Compound	Method	Remark	Reaction energy with each species adsorbed separately [eV]
CH₃* + O* -> CH₂* + OH* on Ru (101̄5)	r2SCAN+rVV10//rev-vdW-DF2	not checked against measurements	0.24